Calculated properties

B3C16GaN16Zn2 (P3m1, No. 156) was studied in r2SCAN+rVV10, where its net moment equals 0.00 μB per atom.

Cl2NSc2 (P-3m1, No. 164) was studied in vdW-DF3-opt2, where its net moment equals 0.00 μB per atom.

Within r2SCAN+U+rVV10, W18O49 (P2/m) (remark: the magnetic order is undecided) is found to have a net moment of 0.00 μB per atom.

S3Ta2 (P2_1/m, No. 11) was studied in DFT-r2SCAN, where its net moment equals 0.00 μB per atom.

F8Mn3Tl2 (Cmmm, No. 65) was studied in r2SCAN+U, where its net moment equals 0.00 μB per atom.

Ag3InSr4 (Pmm2, No. 25) was studied in DFT-r2SCAN, where its net moment equals 0.00 μB per atom.

CuS2Sc (P3m1, No. 156) was studied in DFT-r2SCAN, where its net moment equals 0.00 μB per atom.

Within DFT-r2SCAN, O4SnTi (Cmmm, No. 65) is found to have a net moment of 0.00 μB per atom.